formula, symmetry, method, result
ZnMn2O4, Fddd, r2SCAN+U, minimum manganese–oxygen bond distance d_min 1.92 Å; minimum zinc–oxygen bond distance d_min 1.97 Å
Ga3InPd, P2_1/m, DFT-r2SCAN, minimum palladium–gallium bond distance d_min 2.51 Å; Ga–Ga nearest-neighbor distance 2.57 Å; minimum palladium–indium bond distance d_min 2.82 Å
Ru3Y4, I-43m, DFT-r2SCAN, minimum yttrium–ruthenium bond distance d_min 2.79 Å
IrNa3H6, Pnma, DFT-r2SCAN, minimum iridium–hydrogen bond distance d_min 1.66 Å; minimum sodium–hydrogen bond distance d_min 2.13 Å
BiAu2Ca2, P4/mbm, r2SCAN+rVV10, Au–Au nearest-neighbor distance 2.79 Å; minimum calcium–gold bond distance d_min 3.01 Å; minimum gold–bismuth bond distance d_min 3.27 Å
Al2Ni3La3, Pnma, DFT-r2SCAN, minimum nickel–aluminum bond distance d_min 2.37 Å; minimum lanthanum–nickel bond distance d_min 2.72 Å
Rb3TbEr2S6, C2/m, r2SCAN+rVV10, minimum erbium–sulfur bond distance d_min 2.73 Å; minimum terbium–sulfur bond distance d_min 2.76 Å; minimum rubidium–sulfur bond distance d_min 3.28 Å
Pd6BP, P-31c, DFT-r2SCAN, minimum palladium–boron bond distance d_min 2.09 Å; minimum palladium–phosphorus bond distance d_min 2.28 Å
Bi2Rh3As, Cmc2_1, DFT-r2SCAN, minimum rhodium–arsenic bond distance d_min 2.42 Å; minimum rhodium–bismuth bond distance d_min 2.73 Å
Sr2Pd4As3P, P-4m2, DFT-r2SCAN, minimum palladium–arsenic bond distance d_min 2.48 Å; minimum palladium–phosphorus bond distance d_min 2.48 Å; minimum strontium–arsenic bond distance d_min 3.30 Å
Cr4Mn5Al, P4/mmm, DFT-r2SCAN, minimum chromium–manganese bond distance d_min 2.60 Å; minimum manganese–aluminum bond distance d_min 2.67 Å
ascharite (Mg2B2O6H2), -, DFT-r2SCAN, minimum hydrogen–oxygen bond distance d_min 0.97 Å; minimum boron–oxygen bond distance d_min 1.35 Å; minimum magnesium–oxygen bond distance d_min 2.03 Å